compound & system & theory & remark & ¹⁷O quadrupole coupling constant (C_Q) [MHz] & EFG asymmetry parameter η \\
\hline
amorphous mixed oxide of indium, gallium and zinc in the atomic proportions 1:4:1 & O atom (bonded to 1 In and 2 Ga at 1.82 to 2.14 Å), quenched sample no. 6, free of defects & r²SCAN & such values missed their lab check; a learned potential made the glass & 6.11 & 0.40 \\
amorphous InGaZnO4 of low density (5.53 g/cm³) & O atom (bonded to 2 In and 1 Ga; 2.76 Å from the defect) at an O vacancy holding two H (charge 0; as two H on metals; the missing O was bonded to 3 In and 1 Ga; nearest metals Ga at 1.9 Å, In at 2.3 Å, In at 2.4 Å, In at 2.8 Å and Zn at 3.3 Å) & r²SCAN & such values missed their lab check; a learned potential made the glass; includes a lasting rearrangement of the glass; the sign means little, as η is near 1 & 4.36 & 0.92 \\